Computed values

| crystal | symmetry | method | result | experimental value |
|---|---|---|---|---|
| titanium dichloride | P6<sub>3</sub>/mmc, no. 194 | r2SCAN+D4 | density 3.33 g/cm3; energy relative to competing phases 19 meV atom⁻¹ | TiCl2 (P-3m1): density = 3.13 g/cm³ (298 K) |
| LiSiSe2 | P-1 | r2SCAN meta-GGA | density 3.39 g/cm3; atomization energy per atom 3.68 eV atom⁻¹ | - |
| Hg3InAs3Se9 | I222 | r2SCAN+rVV10 | density 5.60 g/cm3; energy relative to competing phases 42 meV atom⁻¹; atomization energy per atom 2.61 eV atom⁻¹ | - |
| RhPdAuIn2 | Cmmm | r2SCAN+rVV10 | density 12.51 g/cm3; atomization energy per atom 4.28 eV atom⁻¹; DOS at E<sub>F</sub> 0.382 per eV per atom | - |
| NaInGeSe<sub>4</sub> | I222, no. 23 | r2SCAN+rVV10 | density 4.48 g/cm3; energy relative to competing phases 21 meV atom⁻¹; atomization energy per atom 3.35 eV atom⁻¹ | - |
| CaCu<sub>2</sub>O<sub>4</sub> | Ibam, no. 72 | r2SCAN meta-GGA | density 4.44 g/cm3; energy relative to competing phases 66 meV atom⁻¹; atomization energy per atom 4.47 eV atom⁻¹ | - |
| ScNi<sub>3</sub> | P6<sub>3</sub>/mmc, no. 194 | r2SCAN meta-GGA | density 7.31 g/cm3; energy relative to competing phases 51 meV atom⁻¹; atomization energy per atom 4.85 eV atom⁻¹; DOS at E<sub>F</sub> 0.80 per eV per atom | - |
| Ca<sub>2</sub>IrAs | Cmcm, no. 63 | r2SCAN+rVV10 | density 6.86 g/cm3; atomization energy per atom 4.63 eV atom⁻¹; DOS at E<sub>F</sub> 0.177 per eV per atom | - |
| TlI-type tin monosulfide | - | optB86b-vdW | density 5.22 g/cm3; energy relative to competing phases 11 meV atom⁻¹ | SnS (orthorhombic, Pnma): density = 5.08 g/cm³ |
| ScWOs | Imma, no. 74 | r2SCAN meta-GGA | density 13.32 g/cm3; energy relative to competing phases 40 meV atom⁻¹; atomization energy per atom 6.97 eV atom⁻¹; DOS at E<sub>F</sub> 0.74 per eV per atom | - |
| NiAuZn | P4mm, no. 99 | vdW-DF-cx | density 13.13 g/cm3; energy relative to competing phases 33 meV atom⁻¹; DOS at E<sub>F</sub> 0.40 per eV per atom | - |
| Cs<sub>2</sub>PdSn<sub>4</sub> | Ccce, no. 68 | r2SCAN+rVV10 | density 4.78 g/cm3; energy relative to competing phases 174 meV atom⁻¹; atomization energy per atom 3.09 eV atom⁻¹; DOS at E<sub>F</sub> 0.70 per eV per atom | - |
| Sr<sub>4</sub>PtBO<sub>3</sub>N | P4/nmm, no. 129 | r2SCAN+rVV10 | density 6.32 g/cm3; energy relative to competing phases 34 meV atom⁻¹; atomization energy per atom 5.60 eV atom⁻¹; DOS at E<sub>F</sub> 0.05 per eV per atom | - |
| In2TeSe | P-6m2 | r2SCAN+rVV10 | density 5.58 g/cm3; energy relative to competing phases 19 meV atom⁻¹; atomization energy per atom 3.15 eV atom⁻¹ | - |
| W<sub>5</sub>Si<sub>6</sub> | I4/mmm, no. 139 | r2SCAN meta-GGA | density 11.87 g/cm3; energy relative to competing phases 4 meV atom⁻¹; atomization energy per atom 6.42 eV atom⁻¹; DOS at E<sub>F</sub> 0.23 per eV per atom | - |
| Ca<sub>3</sub>YSc<sub>8</sub>O<sub>16</sub> | Pm, no. 6 | r2SCAN meta-GGA | density 4.18 g/cm3; energy relative to competing phases 15 meV atom⁻¹; atomization energy per atom 6.81 eV atom⁻¹; DOS at E<sub>F</sub> 0.10 per eV per atom | - |
| Rb<sub>2</sub>MgHfS<sub>4</sub> | P2/c, no. 13 | r2SCAN+rVV10 | density 4.37 g/cm3; energy relative to competing phases 20 meV atom⁻¹; atomization energy per atom 4.51 eV atom⁻¹ | - |
| Rb<sub>2</sub>Na<sub>4</sub>Ba<sub>6</sub>Sr<sub>3</sub>Te<sub>12</sub> | P-3m1, no. 164 | vdW-DF-cx | density 4.55 g/cm3 | - |
| Sc<sub>3</sub>TiRh<sub>4</sub>SbTe<sub>3</sub> | P-43m, no. 215 | r2SCAN+rVV10 | density 7.60 g/cm3; energy relative to competing phases 10 meV atom⁻¹; atomization energy per atom 5.39 eV atom⁻¹ | - |
| TiNi<sub>6</sub>Pt<sub>4</sub>ZnAl<sub>8</sub> | I4/mmm, no. 139 | DFT (PBEsol) | density 9.50 g/cm3; energy relative to competing phases 36 meV atom⁻¹; DOS at E<sub>F</sub> 0.42 per eV per atom | - |
| AlNbCl<sub>8</sub> | Cmcm, no. 63 | r2SCAN+rVV10 | density 2.52 g/cm3; energy relative to competing phases 20 meV atom⁻¹; atomization energy per atom 3.77 eV atom⁻¹ | - |
| CsZr<sub>3</sub>Se<sub>6</sub> | Cm, no. 8 | r2SCAN meta-GGA | density 4.32 g/cm3; energy relative to competing phases -9 meV atom⁻¹; atomization energy per atom 4.95 eV atom⁻¹; DOS at E<sub>F</sub> 0.38 per eV per atom | - |
| Ca15Rh(O2)16 | I4/mmm | r2SCAN meta-GGA | density 3.50 g/cm3; energy relative to competing phases 173 meV atom⁻¹; atomization energy per atom 4.58 eV atom⁻¹ | - |
| AlIr<sub>2</sub>O<sub>6</sub> | C2/m, no. 12 | r2SCAN meta-GGA | density 9.31 g/cm3; energy relative to competing phases -7 meV atom⁻¹; atomization energy per atom 5.45 eV atom⁻¹; DOS at E<sub>F</sub> 0.28 per eV per atom | - |